Simulation summary

* a-InGaO (In:Ga = 1:5), O atom (bonded to 3 Ga; 3.23 Å from the defect) at interstitial H (charge -1; as a hydroxyl; nearest metals Ga at 2.6 Å, Ga at 2.6 Å, Ga at 2.7 Å, Ga at 2.8 Å and Ga at 3.0 Å): LAK on r²SCAN geometries (remark: such values missed their lab check; a learned potential made the glass; metals trap two of the electrons, and in HSE06 such forms are almost never as stable as charge +1; includes a lasting rearrangement of the glass; the sign means little, as η is near 1) ¹⁷O QCC (C_Q) -3.70 MHz
* a-InZnO (In:Zn = 1:1), O atom (bonded to 1 In and 2 Zn; 3.64 Å from the defect) at an O vacancy holding one H (charge +1; as H on metal; the missing O was bonded to 1 In and 2 Zn; nearest metals Zn at 1.7 Å, Zn at 1.9 Å, In at 2.2 Å, Zn at 3.3 Å and Zn at 3.5 Å): HSE06 on r²SCAN geometries (remark: such values missed their lab check; a learned potential made the glass) ¹⁷O QCC (C_Q) 4.93 MHz
* amorphous In-Ga-Zn oxide (In:Ga:Zn = 3:2:1), O atom (bonded to 3 In and 1 Zn; to 3 In without the defect; 2.51 Å from the defect) at an O vacancy holding one H (charge -1; as H on metal; the missing O was bonded to 1 In, 1 Ga and 1 Zn; nearest metals Zn at 1.9 Å, Ga at 1.9 Å, In at 2.2 Å, Ga at 3.2 Å and In at 3.7 Å): r²SCAN (remark: such values missed their lab check; a learned potential made the glass; metals trap two of the electrons, and in HSE06 such forms are almost never as stable as charge +1) ¹⁷O QCC (C_Q) 3.12 MHz, electric field gradient asymmetry parameter 0.21
* amorphous 1:4:1 indium-gallium-zinc oxide, O atom (bonded to 3 Ga at 1.83 to 1.96 Å), undefected host, quenched structure no. 8: LAK on r²SCAN geometries (remark: such values missed their lab check; a learned potential made the glass) ¹⁷O QCC (C_Q) 4.47 MHz
* a-GaZnO (Ga:Zn = 5:1), O atom (of a hydroxyl; neighbours Ga at 1.89 Å (which has 4 O), Ga at 1.94 Å (4 O); H at 0.968 Å; 0.97 Å from the defect) at interstitial H (charge +1; as a hydroxyl; nearest metals Ga at 2.5 Å, Ga at 2.6 Å, Ga at 3.1 Å, Ga at 3.4 Å and Ga at 3.5 Å): HSE06 on r²SCAN geometries (remark: such values missed their lab check; a learned potential made the glass) ¹⁷O QCC (C_Q) 8.41 MHz, electric field gradient asymmetry parameter 0.61
* amorphous In-Ga-Zn oxide (In:Ga:Zn = 2:3:1), O atom (bonded to 2 In and 2 Ga; 2.89 Å from the defect) at interstitial H (charge +1; as a hydroxyl; nearest metals Ga at 2.4 Å, Ga at 2.5 Å, Ga at 2.9 Å, Ga at 2.9 Å and In at 3.4 Å): r²SCAN (remark: such values missed their lab check; a learned potential made the glass; the sign means little, as η is near 1) ¹⁷O QCC (C_Q) 3.11 MHz, electric field gradient asymmetry parameter 0.91
* a-InGaO (In:Ga = 1:2), O atom (bonded to 1 In and 2 Ga; 3.24 Å from the defect) at an O vacancy (charge 0; the missing O was bonded to 1 In and 2 Ga; nearest metals In at 1.7 Å, Ga at 1.8 Å, Ga at 2.8 Å, Ga at 3.1 Å and In at 3.3 Å): r²SCAN (remark: such values missed their lab check; a learned potential made the glass; includes a lasting rearrangement of the glass) ¹⁷O QCC (C_Q) 5.14 MHz, electric field gradient asymmetry parameter 0.36
* amorphous In-Ga oxide (In:Ga = 1:1), O atom (neighbours Ga at 1.92 Å (which has 6 O), In at 2.03 Å (4 O), In at 2.20 Å (6 O); 3.03 Å from the defect) at an O vacancy (charge 0; the missing O was bonded to 1 In and 2 Ga; nearest metals In at 1.3 Å, Ga at 1.6 Å, In at 3.5 Å, Ga at 3.5 Å and Ga at 3.5 Å): HSE06 on r²SCAN geometries (remark: such values missed their lab check; a learned potential made the glass; includes a lasting rearrangement of the glass) ¹⁷O QCC (C_Q) 6.34 MHz, electric field gradient asymmetry parameter 0.85
* a-GaZnO (Ga:Zn = 1:2), O atom (bonded to 1 Ga and 3 Zn; 2.67 Å from the defect) at an O vacancy holding one H (charge -1; as H on metal; the missing O was bonded to 4 Zn; nearest metals Zn at 1.8 Å, Zn at 1.8 Å, Zn at 2.0 Å, Zn at 2.2 Å and Ga at 3.1 Å): LAK on r²SCAN geometries (remark: such values missed their lab check; a learned potential made the glass; it may ionize in a larger cell; metals trap two of the electrons, and in HSE06 such forms are almost never as stable as charge +1) ¹⁷O QCC (C_Q) -4.10 MHz
* a-InGaO (In:Ga = 2:1), O atom (bonded to 2 In and 2 Ga; 3.12 Å from the defect) at an O vacancy (charge 0; the missing O was bonded to 2 In and 2 Ga; nearest metals In at 1.7 Å, Ga at 1.7 Å, In at 2.1 Å, Ga at 2.9 Å and Ga at 3.6 Å): HSE06 on r²SCAN geometries (remark: such values missed their lab check; a learned potential made the glass; includes a lasting rearrangement of the glass) ¹⁷O QCC (C_Q) 1.78 MHz
* amorphous In-Zn oxide (In:Zn = 2:1), O atom (bonded to 3 In and 1 Zn at 2.05 to 2.36 Å), defect-free, quenched sample 5: LAK on r²SCAN geometries (remark: such values missed their lab check; a learned potential made the glass) ¹⁷O QCC (C_Q) -2.04 MHz
* a-GaZnO (Ga:Zn = 1:1), O atom (bonded to 2 Ga and 2 Zn at 1.88 to 2.06 Å), undefected host, quenched structure no. 3: LAK on r²SCAN geometries (remark: such values missed their lab check; a learned potential made the glass; the sign means little, as η is near 1) ¹⁷O QCC (C_Q) 3.04 MHz
* a-InZnO (In:Zn = 5:1), O atom (of a hydroxyl; neighbours Zn at 1.98 Å (which has 4 O), Zn at 2.12 Å (5 O), In at 2.21 Å (6 O); H at 1.026 Å; 1.03 Å from the defect) at interstitial H (charge +1; as a hydroxyl; nearest metals Zn at 2.5 Å, Zn at 2.5 Å, In at 2.7 Å, In at 2.7 Å and In at 2.8 Å): HSE06 on r²SCAN geometries (remark: such values missed their lab check; a learned potential made the glass; the sign means little, as η is near 1) ¹⁷O QCC (C_Q) 3.52 MHz, electric field gradient asymmetry parameter 0.80
* amorphous In-Ga-Zn oxide (In:Ga:Zn = 1:3:6), O atom (bonded to 1 In, 1 Ga and 2 Zn; to 1 Ga and 2 Zn without the defect; 3.92 Å from the defect) at interstitial H (charge -1; as H on metal; nearest metals Zn at 1.7 Å, Zn at 1.8 Å, Zn at 1.9 Å, Zn at 2.4 Å and Ga at 3.1 Å): HSE06 on r²SCAN geometries (remark: such values missed their lab check; a learned potential made the glass; usually not the lowest form at this charge; includes a lasting rearrangement of the glass) ¹⁷O QCC (C_Q) -3.22 MHz
* amorphous 3:1:1 indium-gallium-zinc oxide, O atom (bonded to 3 In and 1 Zn; 3.79 Å from the defect) at an O vacancy (charge 0; the missing O was bonded to 3 In and 1 Zn; nearest metals In at 1.8 Å, In at 2.1 Å, Zn at 2.4 Å, In at 2.4 Å and Ga at 2.9 Å): HSE06 on r²SCAN geometries (remark: such values missed their lab check; a learned potential made the glass) ¹⁷O QCC (C_Q) 1.56 MHz
* amorphous Ga$_{2}$O$_{3}$, O atom (bonded to 3 Ga; 2.74 Å from the defect) at an O vacancy with one H 2.9 Å away (charge -1; as H on metal; the missing O was bonded to 3 Ga; the metals nearest to the vacant site are Ga at 1.3 Å, Ga at 1.6 Å, Ga at 2.6 Å, Ga at 3.5 Å and Ga at 3.5 Å): LAK on r²SCAN geometries (remark: such values missed their lab check; a learned potential made the glass; metals trap two of the electrons) ¹⁷O QCC (C_Q) 6.13 MHz